r²SCAN predicts that interstitial beryllium atom at a 90° Shockley partial dislocation in Si [#227] (Burgers vector 1/6⟨112⟩, line along ⟨110⟩, glide plane (111), core structure: glide set, with the double-period reconstruction, one defect per 15.4 Å of line) (remark: this method missed its lab check) has a dislocation binding energy with the Fermi level at the middle of the band gap, positive if attractive, defect charge +1 in the bulk and 0 at the dislocation core of 0.62 eV, a defect–dislocation interaction energy at defect charge q = +2, with attraction counted as positive of 0.54 eV, a defect–dislocation interaction energy at defect charge q = +1, with attraction counted as positive of 0.50 eV and a defect–dislocation interaction energy at defect charge q = 0, with attraction counted as positive of 0.78 eV.

HSE06 on r2SCAN geometries predicts that interstitial Ag at the perfect screw dislocation in CdTe [#216] (Burgers vector 1/2⟨110⟩, line along ⟨110⟩, core structure: shuffle set, in the middle of a six-membered ring, one defect per 18.5 Å of line) (remark: the same calculation in r2SCAN missed its lab check in Si; the core shifts or is rebuilt, so it depends on the defects' spacing) has a segregation energy to the dislocation with EF at VBM + 0.12 eV, sign chosen so that positive means attraction of 1.16 eV and a segregation energy to the dislocation with EF at VBM + 1.41 eV, sign chosen so that positive means attraction of 0.67 eV.

r2SCAN on PBEsol geometries predicts that Cr substituting for Ta at a ⟨100⟩ edge dislocation in Ta [#229] (b = ⟨100⟩, line direction ⟨011⟩, slip plane (011), defect spacing of 9.3 Å along the line) (remark: this method missed its lab check) has a defect–dislocation interaction energy, with attraction counted as positive of 1.24 eV.

r²SCAN predicts that substitutional Cl on the C site at a pure-edge threading dislocation (b = a) in SiC [#186] (4H form, slip vector 1/3⟨11-20⟩ on (1-100), line sense along [0001], best core structure found by energy, defect repeat distance along the line 10.1 Å) (remark: this method missed its lab check in Si; may not be converged with the cell's size; a better reconstructed core would probably bind less) has a dislocation binding energy with the Fermi level at the middle of the band gap, positive if attractive, defect charge +3 in the bulk and +1 at the dislocation core of 6.16 eV, a defect–dislocation interaction energy at defect charge q = +2, with attraction counted as positive of 5.58 eV and a defect–dislocation interaction energy at defect charge q = +1, with attraction counted as positive of 6.76 eV.

dielectric-dependent r2SCAN hybrid on r2SCAN geometries predicts that Mn_In at the In core of the 90° Shockley partial dislocation in InP [#216] (Burgers vector 1/6⟨112⟩, line along ⟨110⟩, glide plane (111), core structure: glide set, with the double-period reconstruction, one defect per 16.7 Å of line) (remark: the same calculation in r2SCAN missed its lab check in Si; includes the potential of a charged line, which depends on the cell) has a dislocation binding energy (positive = attractive), EF at 64% of the gap above the VBM, charge +1 at the core and -1 in the bulk of 0.28 eV.

HSE06 on r2SCAN geometries gives interstitial Na at the perfect screw dislocation in Ge [#227] (Burgers vector 1/2⟨110⟩, line along ⟨110⟩, core structure: glide set, reconstructed with a double period, one defect per 16.1 Å of line) (remark: the same calculation in r2SCAN missed its lab check in Si; the clean core has a lower form, which was corrected for; an electronic state is unsure) a defect–dislocation interaction energy at defect charge q = +1, with attraction counted as positive of 1.10 eV.

HSE06 on r2SCAN geometries gives As on N's site at the threading edge (a-type) dislocation in GaN [P63mc] (Burgers vector 1/3⟨11-20⟩, line along [0001], glide plane (1-100), core structure: 8 ring, one defect per 10.4 Å of line) (remark: the same calculation in r2SCAN missed its lab check in Si; the clean core has a lower form, which was corrected for; the core shifts or is rebuilt, so it depends on the defects' spacing) a segregation energy to the dislocation with EF at VBM + 0.65 eV, sign chosen so that positive means attraction of 5.31 eV and a segregation energy to the dislocation with EF at VBM + 2.84 eV, sign chosen so that positive means attraction of 4.23 eV.

r2SCAN on PBEsol geometries gives substitutional Ar (Pt site) at the 1/2⟨110⟩ dislocation of 60° character in Pt [#225] (b = 1/2⟨110⟩, line direction ⟨110⟩, slip plane (111), defect spacing of 8.3 Å along the line) (remark: this method missed its lab check in other metals) a defect–dislocation interaction energy, with attraction counted as positive of 1.82 eV.

dielectric-dependent r2SCAN hybrid on r2SCAN geometries predicts that Fe replacing Al at a mixed edge–screw threading dislocation with an a+c Burgers vector in AlN [#186] (b = 1/3⟨11-23⟩, line direction [0001], slip plane (1-100), lowest-energy core found, one defect every 10.0 Å along the line) (remark: the same calculation in r2SCAN missed its lab check in Si; may not be converged with the cell's size) has a dislocation binding energy with the Fermi level at the middle of the band gap, positive if attractive, defect charge 0 in the bulk and -1 at the dislocation core of 0.89 eV.

HSE06 on r2SCAN geometries gives the C vacancy at the 90° Shockley partial in C [Fd-3m] (Burgers vector 1/6⟨112⟩, line along ⟨110⟩, glide plane (111), core structure: glide set, with the double-period reconstruction, one defect per 10.1 Å of line) (remark: the same calculation in r2SCAN missed its lab check in Si) a dislocation binding energy with the Fermi level at the middle of the band gap, positive if attractive, defect charge -1 in the bulk and 0 at the dislocation core of 2.86 eV, a defect–dislocation interaction energy at defect charge q = +1, with attraction counted as positive of 2.74 eV, a defect–dislocation interaction energy at defect charge q = 0, with attraction counted as positive of 3.23 eV, a defect–dislocation interaction energy at defect charge q = -1, with attraction counted as positive of 2.68 eV and a defect–dislocation interaction energy at defect charge q = -2, with attraction counted as positive of 3.36 eV.

dielectric-dependent r2SCAN hybrid on r2SCAN geometries gives interstitial Be at the core of the 90° Shockley partial dislocation with Ga core atoms in GaAs [#216] (Burgers vector 1/6⟨112⟩, line along ⟨110⟩, glide plane (111), core structure: glide set, with the double-period reconstruction, one defect per 16.0 Å of line) (remark: the same calculation in r2SCAN missed its lab check in Si; includes the potential of a charged line, which depends on the cell) a defect–dislocation interaction energy at defect charge q = +2, with attraction counted as positive of 1.47 eV.

r²SCAN predicts that As on Al's site at the Al core of the 30° Shockley partial in AlAs [F-43m] (Burgers vector 1/6⟨112⟩, line along ⟨110⟩, glide plane (111), core structure: glide set, with its core atoms paired along the line, one defect per 16.1 Å of line) (remark: this method missed its lab check in Si; includes the potential of a charged line, which depends on the cell) has a segregation energy to the dislocation with EF at VBM + 0.69 eV, sign chosen so that positive means attraction of 1.92 eV and a segregation energy to the dislocation with EF at VBM + 1.4 eV, sign chosen so that positive means attraction of 1.29 eV.

r²SCAN predicts that interstitial H at the core of the 30° Shockley partial dislocation with Ga core atoms in GaP [#216] (Burgers vector 1/6⟨112⟩, line along ⟨110⟩, glide plane (111), core structure: glide set, with its core atoms paired along the line, one defect per 15.4 Å of line) (remark: this method missed its lab check in Si; includes the potential of a charged line, which depends on the cell) has a defect–dislocation interaction energy at defect charge q = +1, with attraction counted as positive of 1.65 eV.